Computed values

BeK$_{2}$SiO$_{4}$ [I-4]; r²SCAN; density 2.98 g/cm³; energy above competing phases -16 meV/atom; cohesive energy 5.35 eV/atom
BeRuSi [Cmcm]; r²SCAN; density 6.83 g/cm³; energy above competing phases 87 meV/atom; cohesive energy 5.48 eV/atom; states at Fermi level 0.03 per eV per atom
HfTeSe [P3m1]; r²SCAN; density 7.21 g/cm³; energy above competing phases 8 meV/atom; cohesive energy 4.99 eV/atom
V$_{2}$O$_{3}$ (divanadium trioxide) [I4$_{1}$/amd]; GGA-PBE; density 1.23 g/cm³; cohesive energy 5.81 eV/atom; vs experiment: V2O3 (R-3c): cohesive energy 6.21 eV per atom (heats of formation); V2O3 (corundum, R-3c): density 4.87 g/cm³ (given as specific gravity)
SnAgLu [P6$_{3}$mc]; r²SCAN; density 9.76 g/cm³; energy above competing phases -89 meV/atom; cohesive energy 4.03 eV/atom; states at Fermi level 0.13 per eV per atom
PdRbCs$_{6}$Te$_{2}$ [P1]; GGA-PBE; density 3.38 g/cm³; energy above competing phases 46 meV/atom; cohesive energy 1.94 eV/atom
Cl$_{8}$O$_{7}$ [P1]; r2SCAN+D4; density 2.17 g/cm³; energy above competing phases 211 meV/atom
Au$_{2}$Li$_{2}$P$_{2}$S$_{6}$ [C2/m]; optB86b-vdW; density 4.41 g/cm³; energy above competing phases 5 meV/atom
Co$_{7}$Mo$_{6}$ μ phase; GGA-PBE; density 9.93 g/cm³; energy above competing phases 11 meV/atom; cohesive energy 5.65 eV/atom; states at Fermi level 0.95 per eV per atom
AuCuRb$_{2}$I$_{6}$ [C2/m]; r2SCAN+rVV10; density 5.18 g/cm³; energy above competing phases 12 meV/atom; cohesive energy 2.60 eV/atom
Mn2CrBr6 [Pnnm]; r2SCAN+U+rVV10; density 4.50 g/cm³; energy above competing phases 46 meV/atom
FeTaO$_{4}$ (iron orthotantalate) [C2/m]; r²SCAN; density 6.52 g/cm³; cohesive energy 6.46 eV/atom
LaIr3Sn4 [P4/mmm], no spin; r²SCAN; density 11.30 g/cm³; cohesive energy 5.26 eV/atom; states at Fermi level 0.57 per eV per atom
triclinic calcium manganese pyrophosphate (CaMnP2O7) [P-1]; r2SCAN+U; density 3.43 g/cm³; energy above competing phases -6 meV/atom
W3Mo2Te6Cl6 [Cm]; r2SCAN+rVV10; density 6.72 g/cm³; energy above competing phases 25 meV/atom; cohesive energy 4.17 eV/atom
Mg$_{3}$Li$_{5}$N$_{4}$ [P-43m]; r²SCAN; density 2.24 g/cm³; energy above competing phases 89 meV/atom; cohesive energy 3.28 eV/atom; states at Fermi level 0.40 per eV per atom
Cu$_{3}$Sr$_{2}$O$_{4}$Br$_{2}$ [I4/mmm]; r²SCAN; density 4.85 g/cm³; energy above competing phases 6 meV/atom; cohesive energy 4.33 eV/atom
TiOF$_{2}$ (titanyl fluoride) [P6mm]; r2SCAN+U; density 2.72 g/cm³; energy above competing phases 89 meV/atom; vs experiment: TiOF2 (cubic, Pm-3m): density 3.09 g/cm³ (X-ray diffraction)
MgMnF4 [I41md]; r2SCAN+U; density 3.58 g/cm³; energy above competing phases 11 meV/atom
BaGe$_{2}$P$_{2}$ [P4$_{2}$mc]; GGA-PBE; density 4.48 g/cm³; energy above competing phases -22 meV/atom; cohesive energy 3.80 eV/atom; vs experiment: density 4.6 g/cm³ (single crystal, measured density)
NaTaO$_{3}$ (sodium metatantalate) [Cmcm]; r²SCAN; density 7.11 g/cm³; energy above competing phases -53 meV/atom; cohesive energy 6.41 eV/atom; vs experiment: NaTaO3 (perovskite type, Pnma): density 7.119 g/cm³ (X-ray cell volume)
NbBa$_{2}$TlO$_{6}$ [Fm-3m]; r²SCAN; density 7.40 g/cm³; energy above competing phases -25 meV/atom; cohesive energy 5.56 eV/atom
UPS [P4/nmm]; GGA-PBE; density 8.85 g/cm³; energy above competing phases -56 meV/atom; cohesive energy 5.45 eV/atom; states at Fermi level 2.05 per eV per atom
Mn$_{4}$CsSbP$_{2}$ [P4mm]; r2SCAN+rVV10; density 4.88 g/cm³; energy above competing phases 48 meV/atom; cohesive energy 3.61 eV/atom; states at Fermi level 0.08 per eV per atom